{"compound": "Au2CuPd6Zn3", "space_group": "Cmmm", "method": "hybrid DFT (HSE06)", "formation energy per atom [eV per atom]": -0.50}
{"compound": "Be4OTe3", "space_group": "P-43m", "method": "DFT (PBEsol)", "formation energy per atom [eV per atom]": -0.58}
{"compound": "Ga3InTe10", "space_group": "Cm", "method": "r2SCAN+D3(BJ)", "formation energy per atom [eV per atom]": -0.28}
{"compound": "titanium monosilicide", "space_group": "Cmcm", "method": "hybrid DFT (HSE06)", "remark": "doubtful: it includes the strain energy of another functional's geometry", "formation energy per atom [eV per atom]": -0.82, "experimental value": "TiSi (Pnma): formation enthalpy -159 kJ/mol"}
{"compound": "AgC4GaN4", "space_group": "P-43m", "method": "DFT (r2SCAN)", "formation energy per atom [eV per atom]": 0.36}
{"compound": "As2Bi4OSe3", "space_group": "Cm", "method": "DFT (r2SCAN)", "formation energy per atom [eV per atom]": -0.36}
{"compound": "RbBiOTe", "space_group": "R3m", "method": "MACE-MPA-0 (machine-learned potential)", "formation energy per atom [eV per atom]": -0.87}
{"compound": "CaGeNiSi2", "space_group": "I4mm", "method": "DFT (PBEsol)", "formation energy per atom [eV per atom]": -0.54}
{"compound": "HfO7Si2V", "space_group": "C2", "method": "DFT (LDA)", "remark": "doubtful: it includes the strain energy of another functional's geometry", "formation energy per atom [eV per atom]": -3.08}
{"compound": "HfLu2MgO6", "space_group": "R-3", "method": "DFT (r2SCAN)", "formation energy per atom [eV per atom]": -3.55}
{"compound": "stannite CoCu2S4Si", "method": "DFT (r2SCAN)", "remark": "not the ground state", "formation energy per atom [eV per atom]": -0.58}
{"compound": "CGaNbTi", "space_group": "P-6m2", "method": "hybrid DFT (HSE06)", "formation energy per atom [eV per atom]": -0.83}
{"compound": "NbRu2In", "space_group": "Fm-3m", "method": "hybrid DFT (HSE06)", "remark": "doubtful: it includes the strain energy of another functional's geometry", "formation energy per atom [eV per atom]": -0.51}
{"compound": "BrHgIn", "space_group": "F-43m", "method": "vdW-DF2", "formation energy per atom [eV per atom]": -0.64}
{"compound": "Hg3Zn2Te5", "space_group": "I-4m2", "method": "hybrid DFT (HSE06)", "formation energy per atom [eV per atom]": -0.41}
{"compound": "BeMg4S3Te2", "space_group": "R3m", "method": "DFT (PBEsol)", "formation energy per atom [eV per atom]": -0.94}
{"compound": "C3Si2Zr", "space_group": "Imm2", "method": "PET-OMat-S (machine-learned potential)", "formation energy per atom [eV per atom]": -0.07}
{"compound": "Ge3Sb4", "space_group": "Fd-3m", "method": "r2SCAN+SOC", "formation energy per atom [eV per atom]": 0.35}
{"compound": "AgInSn2", "space_group": "Pmm2", "method": "DFT (r2SCAN)", "formation energy per atom [eV per atom]": 0.15}
{"compound": "Sr2In", "space_group": "I4/mmm", "method": "PET-MAD-S 1.6 (machine-learned potential)", "formation energy per atom [eV per atom]": -0.39}
{"compound": "YLuSbTe", "space_group": "C2/m", "method": "DFT (PBEsol)", "formation energy per atom [eV per atom]": -1.23}
{"compound": "Ag2Cd2Cs2SeTe3", "space_group": "C2", "method": "DFT (PBEsol)", "formation energy per atom [eV per atom]": -0.60}
{"compound": "AlIrY", "space_group": "P-62m", "method": "DFT (PBEsol)", "formation energy per atom [eV per atom]": -0.88}
{"compound": "Mg4ZnSe5", "space_group": "R-3m", "method": "LAK", "remark": "doubtful: it includes the strain energy of another functional's geometry", "formation energy per atom [eV per atom]": -1.14}
{"compound": "I4Li2Sn", "space_group": "C2/m", "method": "DFT (PBEsol)", "formation energy per atom [eV per atom]": -1.06}
{"compound": "N4TiV2W", "space_group": "P3m1", "method": "DFT (r2SCAN)", "formation energy per atom [eV per atom]": -1.21}
{"compound": "AlH6Mn", "space_group": "R-3", "method": "DFT (r2SCAN)", "remark": "doubtful: it relaxed to a cell whose proportions differ from the given one's by over 8%", "formation energy per atom [eV per atom]": 0.08}
{"compound": "As4La2NiPd3", "space_group": "C222", "method": "optB88-vdW", "remark": "doubtful: it includes the strain energy of another functional's geometry", "formation energy per atom [eV per atom]": -0.81}
{"compound": "Al5Bi2PSb2", "space_group": "R3m", "method": "r2SCAN+rVV10+SOC", "remark": "doubtful: it includes the strain energy of another functional's geometry", "formation energy per atom [eV per atom]": -0.14}
{"compound": "AlNZr2", "space_group": "R-3m", "method": "r2SCAN+rVV10", "formation energy per atom [eV per atom]": -1.19}
{"compound": "Ca2NiRh3", "space_group": "R-3m", "method": "DFT (r2SCAN)", "formation energy per atom [eV per atom]": -0.40}
{"compound": "Al2As3Ga4P3", "space_group": "P3m1", "method": "DFT (r2SCAN)", "formation energy per atom [eV per atom]": -0.53}